DFT results

r2SCAN predicts that the (010) face of Hf₄Sc₃N₈ (C2/m) has a surface energy γ of 1.38 J/m^2.